First-principles data

(101) surface of α-cristobalite SiO₂ with 4.9 Q³ silanols per nm², reaction Y-O-H* + GaMe3 → Y-O-GaMe2* + CH4 (next cycle's ligand exchange; following O-H* + YCp3 → O-Y(C5H5)2* + CpH and then O-Y(C5H5)2* + H2O → O-Y(C5H5)(OH)* + CpH and then O-Y(C5H5)(OH)* + H2O → O-Y(OH)2* + CpH; the grafted Y is bonded to three O and one OH of the surface), 1.63 nm² cell by HSE06-D3(BJ)//r2SCAN+rVV10 (remark: a surface group had already gained or lost an atom, unlike in the equation; the starting fragment isn't quite the equation's) => lowest unoccupied level of the slab (after the step, with any gaseous product gone, relative to vacuum) -1.43 eV